Calculations on a (010)-oriented surface of SnSiO4 in #65 (13.0 Å film) with HSE06@PBE yield an ionization energy of 8.62 eV.

Calculations on a neutral selenium vacancy (VSe) (site 1 of 4) in a sheet of SnGeBi4Se4Te4 (28-atom cell) with r2SCAN meta-GGA (remark: doubtful) yield an ionization energy of 4.96 eV.